Computed values

ordered Ga0.5Al0.5P0.5Sb0.5(11-20) [R3m, no. 160] (6.1 Å thick film) was studied in GGA-PBE (remark: doubtful: it includes the strain energy of another functional's geometry), where its surface energy equals 0.57 J m⁻².

thortveitite-type In2Si2O7(110) (10.3 Å thick film) was studied in PBE+D3(BJ), where its surface energy equals 1.04 J m⁻².

ordered In0.5Al0.5N(11-20) [P3m1, no. 156] (6.6 Å thick film) was studied in MACE-MPA-0 (machine-learned potential), where its surface energy equals 1.32 J m⁻².

Within GGA-PBE, Ba2 O3 Pd1(100) [Immm, no. 71] (7.7 Å thick film) is found to have a surface energy of 0.82 J m⁻².

Re1 Ru3(0001) [P63/mmc, no. 194] (8.6 Å thick film) was studied in optB88-vdW (remark: doubtful: it includes the strain energy of another functional's geometry), where its surface energy equals 2.97 J m⁻².

zinc-blende GaBi(110) (6.7 Å thick film) was studied in PET-OMat-S (machine-learned potential), where its surface energy equals 0.32 J m⁻².

ordered GeS0.2Se0.4Te0.4(010) [Cm, no. 8] (8.0 Å thick film) was studied in GGA-PBEsol, where its surface energy equals 0.29 J m⁻².

The (100) surface of ScCo2Si2 [I4/mmm] (3.7 Å film) was studied in PET-OMat-S (machine-learned potential), where its surface energy equals 2.05 J m⁻².

Within PET-MAD-S 1.6 (machine-learned potential), the (010) surface of CaZnF4 [Cmmm] (7.1 Å film) is found to have a surface energy of 0.53 J m⁻².

Hf1 N3 Zr2(010) [Pmmn, no. 59] (6.9 Å thick film) was studied in MACE-MPA-0 (machine-learned potential), where its surface energy equals 1.43 J m⁻².

Within RPBE, Ni1 Si3 Ti1 Zr1(010) [Amm2, no. 38] (3.7 Å thick film) (remark: doubtful: it includes the strain energy of another functional's geometry) is found to have a surface energy of 1.52 J m⁻².

Within WC, ordered Sc0.5In0.5N(001) [I41/amd, no. 141] (6.8 Å thick film) (remark: doubtful: it includes the strain energy of another functional's geometry) is found to have a surface energy of 1.09 J m⁻².